Formula; Space group; Theory; Remark; Result
W₂TiTe₆; P6̄m2; LAK; -; DOS within ~0.2 eV of EF 0.169 states/eV per atom
FeRhPt; I4mm; r²SCAN; not the ground state; "DOS within ~0.2 eV of EF 0.672 states/eV per atom; mean Fermi speed 5.048 10⁵ m/s; spin polarisation near the Fermi level -34.62 %; maximum local spin moment 3.414 μ_B"
Y₂TiLi₆; P6/mmm; MACE-MPA-0 (machine-learned potential); without LO-TO splitting; top zone-centre optical mode 397 cm^-1
Ga₂Al₂NP₃; P3m1; r²SCAN; -; "second-order elastic constant C33 229.0 GPa; second-order elastic constant C44 48.37 GPa; Poisson's ratio νH in the Hill approximation 0.272; empirically estimated Vickers hardness 8.299 GPa; aggregate compressional wave velocity VP 7.068 km s⁻¹; isotropic aggregate VS 3.955 km s⁻¹"